DFT results

| formula | system | theory | remark | bond dissociation enthalpy, ΔH_298 [kJ mol⁻¹] |
|---|---|---|---|---|
| gas-phase reaction BCl3(NH2Me) → BCl3 + MeNH2 | - | CCSD(T)//PBE0-D3(BJ) | - | 127.8 |
| gas-phase reaction P(iBu)Cl2 → PCl2 + iBu | - | ωB97M(2)//PBE0-D3(BJ) | - | 296.8 |
| the gas-phase reaction AlCl2(NMe2) → AlCl2 + NMe2 | - | ωB97M(2)//PBE0-D3(BJ) | not checked against measurements | 394.9 |
| gas-phase reaction Al(OSiMe3)3 → Al(OSiMe3)2 + OSiMe3 | - | CCSD(T)//PBE0-D3(BJ) | not checked against measurements | 570.8 |
| the gas-phase reaction Ti(iBu)Cl3 → TiCl3 + iBu | - | CCSD(T)//PBE0-D3(BJ) | - | 224.2 |
| the gas-phase reaction Ru(allyl)2(cod) → Ru(allyl)2 + cod | cod: 1,5-cyclooctadiene | ωB97M(2)//PBE0-D3(BJ) | not checked against measurements; far from the other functionals; a ground state's spin is unsure | 277.6 |
| gas-phase reaction GeHBr3 → GeBr3 + H | - | CCSD(T)//PBE0-D3(BJ) | - | 322.5 |
| gas-phase reaction SiMe3(hfac) → SiMe3 + hfac | hfac: hexafluoroacetylacetonato | CCSD(T)//PBE0-D3(BJ) | not checked against measurements | 449.1 |